Simulation summary

amorphous SiO₂ with 4.1 OH/nm², reaction O-H* + Ru(dmbd)(CO)3 → O-Ru(CO)3(dmbd·H)* (Ru(dmbd)(CO)3 = tricarbonyl(2,3-dimethylbutadiene)ruthenium) at a full inhibitor layer of (dimethylamino)trimethylsilane (bound by SiMe3(NMe2) + H* → SiC3H9* + C2H7N; 2.8 per nm²), less one molecule per cell,, at a gas pressure of 10 Pa, in a 1.45 nm² simulation cell by transition-state theory on r2SCAN+rVV10 (remark: not checked against measurements; one patch of a glass that a learned potential made; the slab has a lower form; with estimated vibrations) => Arrhenius activation energy of the reaction from the adsorbed state (250 °C) 2.16 eV, log10 of the prefactor of the reaction from the adsorbed state in s⁻¹ (250 °C) 11.1, log10 of the rate constant of the reaction from the adsorbed state in s⁻¹ (250 °C) -9.7, log10 of the reverse rate constant in s⁻¹ (250 °C) 1.4, log10 of the forward rate per site in s⁻¹, ignoring the reverse reaction (250 °C) -18.9